{"formula": "Pd2AuAgZn2", "sg": "P-6m2", "case": "on the lattice of Li2AuAgZn2", "xc": "DFT (PBEsol)", "DOS near EF (about ±0.2 eV) [states/eV per atom]": 0.340}